First-principles data

r2SCAN on r2SCAN+rVV10 geometries predicts that a surface Hf atom (bonded to 6 O, and to O of the adsorbate; 3.0 Å below the adsorbate-free surface's top heavy atom) beside intact adsorbed BuOH on a-HfO2 (6.7 OH/nm²) (coverage 0.84 per nm²) (remark: one small patch, and a learned potential made the glass) has a net Bader charge of the hafnium atom in the ground state of 2.68 e and a final-state partial charge on Hf from Bader analysis, including the charge of the core hole of 2.83 e.
r2SCAN on r2SCAN+rVV10 geometries predicts that a Hf atom (in C7H12HfNO; bonded to O, N and 5 C, and to O of the surface) of the adsorbed product of the step O-Hf(C5H5)(NMe2)2* + H2O → O-Hf(C5H5)(NMe2)(OH)* + HNMe2 (earlier: HfCp(NMe2)3 binds at O-H and loses NMe2 as HNMe2) on α-cristobalite SiO2(101) surface with 4.9 single silanol groups per nm² (coverage 0.61 per nm²) (remark: the product may have lower forms) has a net Bader charge of the hafnium atom in the ground state of 2.41 e, a final-state partial charge on Hf from Bader analysis, including the charge of the core hole of 2.44 e and an increase in the adsorbate's Bader electron population with the core hole (an overestimate of the charge transfer) of 0.20.
r²SCAN gives nitrogen substituting for oxygen in ordered Hf0.5Zr0.5O2 (Pc) (polar orthorhombic phase, Hf and Zr in alternate (001) planes, charge +3, on the O site with 2 Zr at 2.04 to 2.16 Å and 1 Hf at 2.13 Å, atom: Hf with 6 O at 2.05 to 2.13 Å and 1 N at 2.19 Å, 2.2 Å from the defect) a net Bader charge on Hf in the ground state of 2.59 e and a shift in the QTAIM atomic charge of Hf from its value in the defect-free crystal of -0.07 e.